Simulation summary

Task: estimate the r2SCAN result for an In atom (bonded to 5 O; 3.72 Å from the defect) at an O vacancy (charge 0; the missing O was bonded to 1 In, 1 Ga and 1 Zn; nearest metals In at 1.4 Å, Ga at 1.4 Å, Zn at 2.6 Å, Zn at 3.4 Å and Zn at 3.5 Å) in amorphous InGaZnO₄ with a low mass density of 5.24 g cm⁻³ (remark: not checked against measurements; a learned potential made the glass; with the core hole its sign may differ).
Answer: In 1s binding energy shift without final-state effects, relative to the In average in the defect-free film -0.24 eV and initial-state In 1s core-level binding energy shift relative to the same atom in the defect-free structure -0.01 eV